1. CaSc4Ni5 (space group P4/mmm), (110) surface, 9.0 Å film: BEEF-vdW E<sub>vac</sub> − E<sub>F</sub> 3.4 eV
2. IrCo2Al4 (space group R-3m), (0001) surface, 19.4 Å film: TM E<sub>vac</sub> − E<sub>F</sub> 4.6 eV
3. Mo-Ni compound MoNi<sub>3</sub> (space group P6<sub>3</sub>/mmc), (10-10) surface plane, t<sub>film</sub> = 4.3 Å: HSE E<sub>vac</sub> − E<sub>F</sub> 4.9 eV
4. gold indium tin antimonide (Au<sub>4</sub>In<sub>2</sub>SnSb) (space group I4/mmm), (100) surface plane, t<sub>film</sub> = 5.6 Å: r²SCAN E<sub>vac</sub> − E<sub>F</sub> 4.4 eV
5. calcium nickel silver germanide (CaNiAgGe) (space group P4/nmm), (100) surface plane, t<sub>film</sub> = 7.9 Å: LDA E<sub>vac</sub> − E<sub>F</sub> 3.5 eV
6. LiInF3 (space group P-1), (110) surface, 8.8 Å film: EV93 E<sub>vac</sub> − E<sub>F</sub> 4.7 eV
7. Y-Zn-Al compound Y<sub>3</sub>ZnAl<sub>2</sub> (space group P-3m1), (10-10) surface plane, t<sub>film</sub> = 4.4 Å: rMGGAC E<sub>vac</sub> − E<sub>F</sub> 3.2 eV
8. Ti<sub>2</sub>CF<sub>2</sub>, 2D sheet: r2SCAN+D3(BJ)-ATM E<sub>vac</sub> − E<sub>F</sub> 4.6 eV
9. Ba-Au compound BaAu<sub>2</sub> (space group I4<sub>1</sub>/amd), (110) surface plane, t<sub>film</sub> = 7.8 Å: r²SCAN E<sub>vac</sub> − E<sub>F</sub> 2.7 eV
10. tantalum nickel telluride (TaNi<sub>2</sub>Te<sub>3</sub>), palladium dopant on a nickel site (9-fold site) in a sheet, 1-in-12 replacement: HSE (remark: doubtful: the result may have an error that comes from the set-up or the analysis) E<sub>vac</sub> − E<sub>F</sub> 4.8 eV
11. InSbSe<sub>3</sub>, neutral antimony vacancy in a sheet, 35-atom simulation cell: TM (remark: doubtful) E<sub>vac</sub> − E<sub>F</sub> 5.6 eV
12. barium arsenide (Ba<sub>2</sub>As) (space group I4/mmm), (100) surface plane, t<sub>film</sub> = 7.4 Å: r²SCAN E<sub>vac</sub> − E<sub>F</sub> 2.4 eV
13. Ba-Au-In compound BaAuIn<sub>3</sub> (space group I4mm), (100) surface plane, t<sub>film</sub> = 7.1 Å: HSE E<sub>vac</sub> − E<sub>F</sub> 3.6 eV
14. VW<sub>2</sub>CN<sub>2</sub>(11-20) (space group P-6m2), t<sub>film</sub> = 8.5 Å: v2-sregTM E<sub>vac</sub> − E<sub>F</sub> 4.8 eV
15. platinum niobium sulfide (PtNb<sub>2</sub>S<sub>6</sub>), 2D sheet: GGA-PBEsol E<sub>vac</sub> − E<sub>F</sub> 5.5 eV
16. Zr-Rh-Ni-Ga compound Zr<sub>3</sub>RhNi<sub>2</sub>Ga<sub>3</sub> (space group P-62m), (10-10) surface plane, t<sub>film</sub> = 17.9 Å: r²SCAN E<sub>vac</sub> − E<sub>F</sub> 4.0 eV
17. Pd-Ni compound PdNi (space group P3m1), (11-20) surface plane, t<sub>film</sub> = 4.0 Å: HSE (remark: doubtful) E<sub>vac</sub> − E<sub>F</sub> 4.4 eV
18. Au-Ag-Zn compound Au<sub>2</sub>AgZn (space group R-3m), (11-20) surface plane, t<sub>film</sub> = 13.1 Å: r²SCAN E<sub>vac</sub> − E<sub>F</sub> 4.5 eV
19. Nb-Mo compound NbMo<sub>4</sub> (space group I4/m), (100) surface plane, t<sub>film</sub> = 7.1 Å: r2SCAN+rVV10 E<sub>vac</sub> − E<sub>F</sub> 4.3 eV
20. Au-Cu compound Au<sub>2</sub>Cu<sub>13</sub> (space group P-1), (100) surface plane, t<sub>film</sub> = 10.7 Å: BEEF-vdW E<sub>vac</sub> − E<sub>F</sub> 4.7 eV
21. zirconium zinc antimonide (Zr<sub>6</sub>ZnSb<sub>2</sub>) (space group P-62m), (10-10) surface plane, t<sub>film</sub> = 13.2 Å: BEEF-vdW E<sub>vac</sub> − E<sub>F</sub> 3.8 eV
22. Zr<sub>6</sub>C<sub>2</sub>N(101) (space group P4<sub>2</sub>/mnm), t<sub>film</sub> = 9.5 Å: r²SCAN E<sub>vac</sub> − E<sub>F</sub> 3.2 eV
23. Rh-Bi compound RhBi<sub>4</sub> (space group P4/nbm), (110) surface plane, t<sub>film</sub> = 6.6 Å: r²SCAN E<sub>vac</sub> − E<sub>F</sub> 4.0 eV
24. Ta-Nb-V-W compound TaNbVW (space group F-43m), (110) surface plane, t<sub>film</sub> = 9.0 Å: r²SCAN E<sub>vac</sub> − E<sub>F</sub> 4.7 eV
25. Mo-Cu compound MoCu (space group P4/mmm), (101) surface plane, t<sub>film</sub> = 8.7 Å: HSE E<sub>vac</sub> − E<sub>F</sub> 4.9 eV
26. CoSn4 (space group Ccce), (110) surface, 5.4 Å film: HSE E<sub>vac</sub> − E<sub>F</sub> 4.4 eV
27. HfTa2Mn3, (110) film, about 9 Å thick, with Re for the outermost Mn: r²SCAN E<sub>vac</sub> − E<sub>F</sub> 4.9 eV
28. Nb-Mo compound NbMo<sub>3</sub> (space group Fm-3m), (110) surface plane, t<sub>film</sub> = 4.5 Å: HSE12s E<sub>vac</sub> − E<sub>F</sub> 4.3 eV
29. Nb-V-Ir compound Nb<sub>4</sub>VIr<sub>5</sub> (space group P4/mmm), (101) surface plane, t<sub>film</sub> = 11.2 Å: r2SCAN+SOC E<sub>vac</sub> − E<sub>F</sub> 4.2 eV
30. Zr-Rh-Al compound ZrRh<sub>5</sub>Al<sub>4</sub> (space group P4/mmm), (101) surface plane, t<sub>film</sub> = 8.7 Å: HSE E<sub>vac</sub> − E<sub>F</sub> 3.7 eV
31. Ru-Rh-Al compound RuRh<sub>4</sub>Al<sub>5</sub> (space group P4/mmm), (110) surface plane, t<sub>film</sub> = 8.4 Å: optB88-vdW E<sub>vac</sub> − E<sub>F</sub> 5.0 eV
32. Ti-Nb-Ir compound Ti<sub>4</sub>Nb<sub>4</sub>Ir (space group I4/mmm), (110) surface plane, t<sub>film</sub> = 13.6 Å: vdW-DF2 E<sub>vac</sub> − E<sub>F</sub> 4.9 eV